First-principles data

r2SCAN+rVV10 predicts that Ag1 Ba1 Sb1 (I41md) has a mean electron mass of 0.17 m_e.

r2SCAN+U predicts that Bi1 Mn2 O6 Sr1 (Cm) has an electrons per atom (filled shells, O 2p) of 5.1 and a band centre from the Fermi level (filled shells, O 2p) of -3.47 eV.

r2SCAN predicts that Ca1 Sc1 Se2 (R-3m) has a quadrupole coupling size (Sc) of 1.39 MHz, a highest NQR line (Sc) of 0.298 MHz, a field gradient Vzz (Se) of -0.21 ×10²¹ V/m² and a field gradient's asymmetry (Se) of 0.00.

r2SCAN predicts that Co2 Mo1 P4 W1 (P-6m2) has a states at Fermi level with spin-orbit coupling of 0.46 per eV per atom.

r2SCAN+U gives ZnMnF4 (C2/c) a mean Bader basin volume (Zn) of 8.8 Å³, a mean Bader basin volume (Mn) of 10.1 Å³ and a mean Bader basin volume (F) of 12.7 Å³.

r2SCAN gives Al12 Ca2 Pd1 (P4/nbm) a volume of 20 Å³/atom.

r2SCAN gives ordered TaW0.5Mo1.5 (Cmmm) a plasma frequency of 7.18 eV, a rms Fermi velocity of 8.40 ×10⁵ m/s, a resistivity times mean free path of 8.39 ×10⁻¹⁶ Ω m², a lowest plasma frequency of 6.89 eV, a highest plasma frequency of 7.47 eV and a resistivity times mean free path along best axis of 7.85 ×10⁻¹⁶ Ω m².

r2SCAN with spin–orbit coupling predicts that C16H23NO8 (P1) has a r2SCAN gap with the coupling of 2.71 eV.